{"formula": "Ge1 O4 Si1", "sg": "Cmmm", "xc": "PBE", "remark": "without LO-TO splitting", "highest zone-center phonon [cm⁻¹]": 846}